Q: What does PET-OMat-S (machine-learned potential) give for ZnCd3Hg2S6 (space group P1)?
A: The shear modulus (Hill average) is 18.60 GPa, the Young's modulus (Hill average) is 50.00 GPa, the highest zone-centre vibration of the computed cell is 289.6 cm⁻¹, the energy of mixing from Cd2HgS3 and Zn2HgS3 in the Cmc21 structure is 4.095 meV/atom, the Poisson's ratio (Hill average) is 0.344 and the longitudinal speed of sound in a polycrystal is 3.790 km/s.

Q: What does optB88-vdW give for the hexagonal Hf₃IrAl₃Si₂ (101̄0) surface (space group P6̄2m) (22.7 Å film)?
A: The density of states within about 0.2 eV of the Fermi level is 0.577 states/eV per atom.

Q: What does PBEsol+DMFT give for the neutral V_Cr defect in trigonal WMoCrC₃ (space group P3m1) (24-atom cell)?
A: The largest lasting moment of a d shell in the paramagnet is 0.310 μB and the largest instantaneous moment of a d shell is 1.874 μB.

Q: What does r2SCAN+D3(BJ) give for an atomically thin sheet of monoclinic HfSeTe (space group Pm) (2 layers)?
A: The work function is 5.0 eV.

Q: What does DFT (PBEsol) give for orthorhombic Ti₃NiAl₆ (space group Amm2)?
A: The density of states within about 0.4 eV of the Fermi level is 0.747 states/eV per atom.

Q: What does HSEsol give for the trigonal LaZn₂As₂ (101̄1) surface (space group P3̄m1) (9.7 Å film)?
A: The density of states within about 0.2 eV of the Fermi level is 0.336 states/eV per atom.

Task: estimate the r2SCAN+rVV10 result for the tetragonal Zn₅S₂Te₃ (100) surface (space group I4̄m2) (8.2 Å film).
Answer: calculated smallest direct gap 1.942 eV

Q: What does HISS give for the neutral Nb_Hf defect (site 1 of 2) in triclinic Hf₃Ta₂NbC₆ (space group P1̄) (24-atom cell)?
A: The density of states within about 0.4 eV of the Fermi level is 0.226 states/eV per atom.

Task: estimate the SOGGA result for LaZrCu (space group Cmcm).
Answer: density of states within about 0.2 eV of the Fermi level 1.020 states/eV per atom

Task: estimate the optB88-vdW result for Ti4Nb4Mo4CoCu3 (space group P-43m) (remark: doubtful: it includes the strain energy of another functional's geometry).
Answer: energy of mixing from TiNbMoCo and TiNbMoCu in the F-43m structure 8.730 meV/atom

Q: What does PET-MAD-S 1.6 (machine-learned potential) give for GaBP2 (space group Cmmm)?
A: The volume is 17 Å³ per atom.

Task: estimate the DD-r2SCANH result for monoclinic W₃MoSSe₇ (space group Pm).
Answer: calculated widest gap near the Fermi level 1.408 eV and calculated gap between filled and empty levels 1.408 eV

Task: estimate the r2SCAN meta-GGA result for monoclinic Sr₄Ni₃PdSe₈ (space group C2/m).
Answer: mean distance from Pd to its 4 nearest neighbours 2.468 Å and mean distance from Ni to its 4 nearest neighbours 2.360 Å

Q: What does DFT (PBEsol) give for Sc4ZrNi5 (space group P4/mmm)?
A: The energy of formation is -0.5 eV per atom.

Q: What does rev-vdW-DF2 give for the trigonal SrCaAu₂Ga₂ (112̄0) surface (space group P3̄m1) (9.1 Å film)?
A: The density of states within about 0.2 eV of the Fermi level is 0.567 states/eV per atom.

Q: What does DFT (PBEsol) give for the Te_Br defect in tetragonal Ba₂F₂BrI (space group P4mm) (1 in 4)?
A: The substitution energy is 3.2 eV.